Relaxed structures from a DFT study of an O vacancy near the interface of SiO2 on the polar faces of 4H-SiC (model 3)

They can include metastable forms and reference structures, such as a clean host or a free molecule. Learned potentials proposed many of the starting structures, and made any amorphous part.

A periodic cell (C182H16O123Si238, charge +1, net moment 1 μB), relaxed in HSE06:
559
Lattice="10.6704 11.089 0 -11.524 11.089 0 -0.2774 0.1456 26.3739" pbc="T T T"
C 4.113 4.494 0.618
C 3.271 7.482 0.596
C 3.69 15.586 0.606
C 2.841 18.578 0.587
C -0.972 3.014 0.744
C -5.593 9.65 0.685
C 5.505 9.644 0.69
C -3.494 11.88 0.677
C 7.602 11.878 0.684
C -6.5 12.617 0.711
C 4.6 12.615 0.71
C -1.398 14.103 0.738
C -4.396 14.855 0.687
C 6.706 14.856 0.683
C 0.033 0.056 0.758
C 1.952 2.185 0.76
C 1.149 5.221 0.759
C -1.804 5.968 0.806
C -4.788 6.712 0.767
C 6.306 6.709 0.773
C 0.33 8.172 0.803
C -2.589 8.982 0.825
C 8.508 8.981 0.822
C -8.691 10.415 0.838
C 2.409 10.412 0.839
C -0.391 11.143 0.755
C 1.528 13.272 0.755
C 0.723 16.311 0.751
C -2.233 17.058 0.797
C -0.098 19.263 0.799
Si -7.816 13.841 1.249
Si 3.284 13.841 1.242
Si -2.252 4.244 1.333
Si 2.86 5.74 1.276
Si -6.091 7.944 1.302
Si 5.006 7.94 1.311
Si -6.916 10.887 1.288
Si 4.184 10.885 1.29
Si -1.755 12.354 1.282
Si 9.34 12.355 1.286
Si -4.792 13.117 1.316
Si 6.307 13.118 1.318
Si 0.296 14.587 1.343
Si -2.681 15.333 1.326
Si -5.683 16.071 1.313
Si 5.418 16.072 1.307
Si 2.434 16.832 1.265
Si 0.722 3.499 1.351
Si -0.109 6.457 1.381
Si -3.072 7.206 1.356
Si 2.026 8.659 1.38
Si -0.871 9.447 1.416
Si -3.925 10.185 1.373
Si 7.172 10.183 1.376
Si -0.537 17.546 1.372
Si -3.501 18.295 1.354
Si 1.597 19.75 1.376
Si -1.3 20.536 1.414
Si -9.904 11.635 1.63
Si 1.196 11.634 1.628
C 0.743 3.499 3.242
C -2.246 4.236 3.227
C 2.881 5.731 3.187
C -3.084 7.215 3.24
C -6.091 7.941 3.199
C 5.005 7.941 3.207
C -3.934 10.162 3.244
C 7.163 10.162 3.248
C -6.933 10.888 3.202
C 4.166 10.887 3.204
C -1.797 12.364 3.204
C 9.299 12.365 3.209
C -4.8 13.11 3.204
C 6.299 13.111 3.207
C 3.294 13.85 3.169
C -7.806 13.85 3.174
C 0.317 14.586 3.234
C -2.674 15.325 3.219
C -5.67 16.069 3.201
C 5.43 16.068 3.198
C 2.456 16.819 3.177
C -3.512 18.305 3.238
C -0.101 6.459 3.264
C 2.038 8.665 3.268
C -0.922 9.425 3.292
C -0.528 17.548 3.254
C 1.61 19.755 3.262
C -1.351 20.515 3.29
C -9.914 11.632 3.419
C 1.186 11.631 3.418
Si 2.454 4.002 3.834
Si -3.524 5.474 3.842
Si 4.579 6.216 3.836
Si -4.377 8.432 3.848
Si -5.226 11.386 3.846
Si -3.087 13.597 3.836
Si 8.01 13.598 3.844
Si -6.091 14.344 3.821
Si 5.008 14.344 3.822
Si 2.03 15.089 3.826
Si -3.952 16.564 3.838
Si 4.154 17.303 3.829
Si 0.307 1.794 3.912
Si -0.536 4.736 3.869
Si 1.607 6.944 3.878
Si -1.374 7.696 3.886
Si 6.719 8.433 3.853
Si -7.357 9.168 3.859
Si 3.74 9.169 3.866
Si 0.766 9.885 3.949
Si -2.22 10.651 3.874
Si 8.876 10.653 3.877
Si 5.872 11.387 3.852
Si -8.183 12.137 3.888
Si 2.916 12.137 3.888
Si -0.118 12.881 3.907
Si -0.962 15.824 3.859
Si 1.181 18.032 3.867
Si -1.802 18.785 3.88
Si 0.337 20.974 3.945
C 2.459 4 5.738
C -3.52 5.474 5.74
C 4.584 6.216 5.733
C -4.376 8.426 5.742
C 6.72 8.429 5.747
C -5.224 11.381 5.739
C 5.873 11.383 5.746
C -3.088 13.598 5.734
C 8.009 13.601 5.744
C -6.084 14.344 5.72
C 5.016 14.343 5.724
C 2.035 15.085 5.729
C -3.948 16.563 5.734
C 4.16 17.302 5.727
C 0.318 1.788 5.792
C -0.527 4.739 5.764
C 1.609 6.951 5.771
C -1.379 7.694 5.777
C -7.358 9.171 5.753
C 3.738 9.173 5.761
C 0.759 9.899 5.822
C -2.229 10.645 5.766
C 8.867 10.648 5.769
C -8.197 12.133 5.773
C 2.902 12.132 5.774
C -0.108 12.874 5.786
C -0.953 15.825 5.751
C 1.184 18.036 5.758
C -1.806 18.783 5.769
C 0.332 20.989 5.818
Si -4.801 13.109 6.343
Si -5.66 16.072 6.345
Si 5.439 16.071 6.349
Si 0.756 3.514 6.39
Si -2.233 4.242 6.365
Si 2.885 5.721 6.378
Si -0.097 6.463 6.396
Si -3.09 7.198 6.37
Si -6.082 7.932 6.362
Si 5.013 7.936 6.372
Si 2.04 8.669 6.413
Si -0.954 9.413 6.414
Si -3.941 10.146 6.366
Si 7.156 10.149 6.374
Si -6.925 10.892 6.374
Si 4.171 10.892 6.385
Si -9.916 11.641 6.4
Si 1.184 11.64 6.404
Si -1.811 12.371 6.38
Si 9.285 12.373 6.388
Si 6.298 13.109 6.355
Si -7.785 13.862 6.366
Si 3.315 13.859 6.367
Si 0.33 14.599 6.379
Si -2.661 15.33 6.351
Si 2.46 16.804 6.364
Si -0.524 17.55 6.378
Si -3.518 18.288 6.364
Si 1.613 19.754 6.399
Si -1.383 20.504 6.408
C -4.802 13.104 8.226
C 6.299 13.104 8.242
C -7.792 13.86 8.248
C 3.31 13.855 8.249
C -2.652 15.332 8.233
C -5.662 16.072 8.232
C 5.439 16.072 8.239
C -3.51 18.29 8.248
C 0.761 3.511 8.282
C -2.223 4.246 8.251
C 2.881 5.723 8.271
C -0.091 6.473 8.29
C -3.083 7.199 8.257
C -6.084 7.928 8.252
C 5.011 7.933 8.26
C 2.035 8.674 8.302
C -0.951 9.416 8.307
C -3.939 10.136 8.256
C 7.16 10.142 8.265
C -6.933 10.888 8.256
C 4.165 10.889 8.268
C -9.921 11.642 8.296
C 1.179 11.639 8.299
C -1.807 12.364 8.256
C 9.292 12.369 8.266
C 0.336 14.596 8.269
C 2.457 16.803 8.254
C -0.517 17.557 8.267
C 1.608 19.757 8.287
C -1.38 20.508 8.299
Si -3.938 3.75 8.84
Si -4.368 14.839 8.823
Si 2.041 2.281 8.917
Si -0.948 3 8.886
Si 4.153 4.488 8.881
Si 1.18 5.235 8.921
Si -1.798 5.979 8.891
Si -4.788 6.709 8.867
Si 6.309 6.71 8.861
Si 3.308 7.439 8.92
Si -2.652 8.91 8.92
Si -5.651 9.652 8.868
Si 5.448 9.656 8.885
Si -8.64 10.398 8.892
Si 2.46 10.4 8.918
Si -0.533 11.143 8.929
Si 10.561 11.145 8.93
Si -3.514 11.868 8.852
Si 7.59 11.871 8.874
Si -6.519 12.625 8.855
Si 4.581 12.621 8.873
Si 1.616 13.367 8.914
Si -1.376 14.086 8.865
Si 3.729 15.57 8.879
Si 0.754 16.321 8.898
Si -2.225 17.064 8.869
Si 2.883 18.516 8.894
Si -0.103 19.277 8.923
Si -3.081 20.001 8.916
Si 0.331 8.194 8.951
C -3.932 3.754 10.705
C -3.521 11.855 10.725
C -6.53 12.625 10.739
C -1.376 14.074 10.745
C -4.364 14.84 10.686
C -5.205 17.802 10.738
C -0.113 0.062 10.846
C -0.944 2.991 10.772
C 4.144 4.489 10.773
C 1.174 5.236 10.825
C -1.784 5.987 10.784
C -4.782 6.715 10.755
C 3.302 7.438 10.827
C -2.642 8.901 10.837
C -5.656 9.646 10.758
C 5.45 9.651 10.771
C -8.643 10.397 10.783
C 2.459 10.406 10.814
C -0.54 11.15 10.842
C 7.595 11.86 10.755
C 4.576 12.62 10.757
C -9.478 13.372 10.829
C 1.621 13.373 10.823
C 3.723 15.569 10.772
C 0.749 16.323 10.798
C -2.207 17.066 10.754
C 2.875 18.504 10.797
C -0.1 19.287 10.839
C -3.067 19.988 10.83
C 0.338 8.208 10.874
Si -2.216 4.247 11.32
Si -5.224 4.98 11.303
Si -6.93 10.895 11.343
Si -4.801 13.11 11.263
Si 6.303 13.108 11.286
Si -2.646 15.329 11.289
Si -5.65 16.074 11.29
Si 0.741 3.507 11.431
Si -6.086 7.916 11.363
Si 5.028 7.92 11.383
Si -9.052 8.673 11.41
Si -3.942 10.138 11.367
Si 7.162 10.138 11.388
Si 4.178 10.889 11.392
Si -9.915 11.639 11.42
Si 1.182 11.647 11.436
Si -1.857 12.377 11.42
Si 0.311 14.598 11.398
Si 2.447 16.776 11.447
Si -0.516 17.556 11.444
Si -3.5 18.242 11.425
Si 2.875 5.711 11.464
Si -0.087 6.478 11.473
Si -3.08 7.163 11.451
Si 2.053 8.699 11.494
Si -0.947 9.436 11.517
Si 9.259 12.387 11.464
Si -7.762 13.87 11.452
Si 3.338 13.86 11.461
Si -1.377 20.519 11.498
C -2.187 4.262 13.142
C -5.242 4.993 13.121
C -4.812 13.088 13.074
C 6.303 13.088 13.097
C -2.621 15.34 13.108
C -5.667 16.081 13.105
C -3.964 10.116 13.243
C -6.915 10.895 13.237
C 0.723 3.507 13.324
C -6.099 7.89 13.269
C 5.038 7.889 13.256
C -9.023 8.679 13.319
C 7.159 10.113 13.263
C 4.202 10.886 13.277
C -9.899 11.649 13.303
C 1.18 11.683 13.319
C 0.278 14.605 13.277
C 2.874 5.702 13.408
C -0.065 6.49 13.396
C -3.096 7.125 13.406
C 2.085 8.731 13.431
C -1.919 12.389 13.353
C 9.228 12.406 13.435
C -7.724 13.882 13.437
C 3.374 13.868 13.44
C 2.441 16.748 13.403
C -0.488 17.566 13.37
C -3.492 18.192 13.351
C -0.947 9.464 13.484
C -1.361 20.539 13.468
Si -5.2 11.429 13.737
Si 4.64 6.151 13.849
Si -4.392 8.383 13.829
Si 6.75 8.354 13.834
Si -7.302 9.176 13.802
Si 5.912 11.423 13.776
Si -0.189 12.886 13.836
Si -3.243 13.747 13.839
Si 0.312 1.775 13.923
Si -2.809 2.665 13.877
Si -0.577 4.757 13.901
Si -3.565 5.266 13.887
Si -8.17 12.136 13.882
Si 2.939 12.111 13.913
Si -5.872 14.399 13.869
Si 5.225 14.388 13.882
Si -1.021 15.839 13.871
Si -3.987 16.353 13.857
Si 4.192 17.215 13.854
Si 2.414 3.961 14.013
Si 1.654 7.007 14.036
Si -1.384 7.69 14.028
Si 3.865 9.165 13.962
Si -10.264 9.936 13.973
Si -2.328 10.662 13.993
Si 8.793 10.659 14.015
Si 1.961 14.992 14.017
Si 1.231 18.056 13.987
Si -1.808 18.761 14.002
Si 0.809 10.001 14.067
C -3.944 3.739 15.106
C -4.362 14.818 15.081
O -5.127 11.615 15.364
O 6.055 11.644 15.389
O -0.345 12.98 15.447
O -0.89 4.808 15.526
O 4.853 5.937 15.459
O -6.264 5.97 15.473
H -1.4 7.665 15.511
O 6.723 8.249 15.457
O -4.618 8.381 15.45
O -8.091 11.913 15.527
O 2.996 11.935 15.535
O -1.363 15.898 15.496
H -1.819 18.735 15.484
O 0.457 1.732 15.553
O 4.247 9.139 15.59
O -9.818 9.963 15.601
O -2.693 10.658 15.629
O 8.479 10.65 15.647
O 1.625 14.736 15.649
O 1.434 18.282 15.617
O 2.135 3.786 15.651
O 1.781 7.199 15.672
O -7.145 9.394 15.685
O 1.005 10.262 15.71
H -3.942 3.734 16.19
Si -8.436 10.509 16.229
H -4.359 14.819 16.165
Si -4.026 11.124 16.439
Si 5.569 8.736 16.482
Si -5.676 8.844 16.546
Si 7.131 11.088 16.459
Si 0.591 13.758 16.504
Si 1.263 2.712 16.579
Si 1.966 11.271 16.589
Si -0.549 4.844 17.105
Si 4.722 6.042 17.056
Si -1.045 15.984 17.076
Si 4.216 17.146 17.063
Si 1.873 6.758 17.227
Si 1.421 17.835 17.175
O 6.313 9.938 17.273
O -4.902 10.024 17.31
O 1.276 12.558 17.319
O -3.645 12.311 17.436
O 0.088 17.045 17.394
O 0.064 3.391 17.472
O 0.613 5.851 17.492
O 3.195 5.894 17.497
O 5.242 7.519 17.489
O -6.103 7.613 17.469
O 7.514 12.269 17.47
O -0.395 14.564 17.5
O 2.691 16.897 17.47
O 2.705 10.546 17.81
O -8.319 10.624 17.793
O -6.008 15.933 17.77
O 5.085 16.047 17.825
O -1.737 5.448 18.034
O -2.21 16.571 18.039
O 1.419 18.956 18.346
O 1.821 7.854 18.412
Si -3.917 12.763 18.946
Si 7.179 12.767 18.949
O 6.588 14.271 18.934
O -4.46 14.279 19.005
Si -5.773 15.206 19.191
Si 5.3 15.207 19.196
Si -1.455 6.251 19.444
O -0.577 7.631 19.425
Si 2.572 10.543 19.423
Si -8.491 10.561 19.413
Si -1.891 17.378 19.441
O -0.981 18.74 19.389
O -7.023 14.278 19.635
O 4.035 14.284 19.599
Si 0.916 8.217 19.718
O -5.001 11.786 19.661
O 6.11 11.787 19.68
O -2.518 12.65 19.749
Si 0.513 19.318 19.667
O -9.914 9.846 19.753
O 1.154 9.83 19.832
O 8.56 12.74 19.791
O -7.247 9.637 19.899
O 3.825 9.633 19.916
O -2.917 6.674 19.972
O 2.629 12.044 20.047
O -8.456 12.063 20.013
O -3.329 17.825 19.998
O -5.508 16.34 20.302
O -5.082 5.195 20.36
O -0.681 5.169 20.378
O -1.104 16.3 20.372
O -5.215 7.852 20.478
O 5.884 7.898 20.499
Si 3.413 13.29 20.736
Si -4.303 6.546 20.779
Si -7.663 13.287 20.752
Si -4.736 17.679 20.769
Si -6.295 8.935 21.018
Si 4.775 8.951 21.033
O 0.983 18.751 21.117
O 1.372 7.63 21.167
Si -5.234 11.694 21.275
Si 5.846 11.709 21.288
Si -2.45 12.748 21.358
Si 8.615 12.794 21.399
O 4.595 12.657 21.643
O -5.476 10.155 21.71
O 5.572 10.182 21.74
O -6.507 12.604 21.655
O -8.587 14.147 21.746
O 2.496 14.167 21.725
Si -0.734 4.492 21.841
O -2.053 14.239 21.765
Si -1.162 15.574 21.814
O -1.682 3.193 21.855
O -3.916 12.342 21.945
O -7.262 8.147 22.028
O 3.822 8.133 22.037
O -1.408 11.703 21.995
O 9.68 11.752 22.01
O 7.163 12.344 21.979
O 2.794 5.702 22.095
O 2.367 16.81 22.078
Si 2.479 7.281 22.298
O -4.407 17.492 22.344
Si 2.06 18.388 22.279
O 0.706 4.128 22.44
O -3.952 6.401 22.353
O 0.278 15.254 22.437
Si 2.303 4.256 22.626
Si 1.878 15.362 22.612
O -1.432 5.564 22.805
O -1.916 16.581 22.799
O -2.321 9.606 23.28
O 8.755 9.646 23.279
Si -2.833 5.991 23.437
Si -3.288 17.089 23.427
Si -1.591 11.042 23.451
Si 9.497 11.074 23.459
O 1.607 18.713 23.835
O 2.036 7.596 23.86
O -0.124 11.048 24.123
O -11.227 11.058 24.123
O 2.704 4.185 24.207
O 2.292 15.288 24.19
O -2.451 7.261 24.337
O -2.837 18.371 24.278
Si -3.029 8.735 24.443
Si -3.447 19.829 24.434
O -3.331 4.89 24.478
O -4.636 8.649 24.532
O 6.473 8.617 24.547
O -2.511 11.893 24.457
O 8.591 11.927 24.478
O -3.827 16.051 24.509
O -6.27 15.17 24.634
O 4.854 15.234 24.619
O -7.128 9.118 24.692
O 3.979 9.092 24.698
O -5.156 11.129 24.685
O 5.962 11.094 24.686
O -4.338 13.54 24.673
O 6.689 13.509 24.683
O 4.08 6.387 24.773
O 3.642 17.5 24.762
Si -7.927 7.742 25.047
Si 3.907 4.807 25.122
Si 3.18 7.719 25.059
Si 3.488 15.917 25.11
Si -5.711 9.69 25.205
Si 5.396 9.664 25.211
Si -3.933 12.088 25.198
Si 7.157 12.079 25.207
Si -4.78 14.969 25.21
Si 6.328 14.965 25.203
Si -10.706 11.493 25.579
Si 0.396 11.487 25.576
O 1.362 1.972 25.735
O 0.939 13.057 25.73
O -2.546 9.417 25.816
O 8.558 9.413 25.813
O -9.36 10.558 25.805
O 1.742 10.554 25.806
H -1.214 3.184 26.021
H 0.816 5.359 26.036
H -5.044 6.86 26.047
H -6.773 12.747 25.987
H 4.332 12.742 25.986
H -1.641 14.27 26.014
H 0.389 16.447 26.027
H -2.049 6.131 26.091
H 6.047 6.856 26.052
H 0.051 8.327 26.081
H -2.482 17.224 26.082
H -0.379 19.422 26.076
